DFT results

| formula | space group | functional | result |
|---|---|---|---|
| monoclinic NaPbB5O9 | No. 14 | r2SCAN shifted to the HSE06 gap | static index of refraction (electronic only) 1.70; electronic dielectric constant 2.88; n at 589 nm 1.72; long-wavelength refractive-index anisotropy 0.042; Δn at 589 nm 0.043; V_d 49 |
| triclinic K4FeO4 | No. 2 | r2SCAN+U shifted to the HSE06 gap | static index of refraction (electronic only) 1.76; electronic dielectric constant 3.10; n at 589 nm 1.85; long-wavelength refractive-index anisotropy 0.150; Δn at 589 nm 0.214; threshold energy for direct absorption of 1 per micrometer 2.62 eV |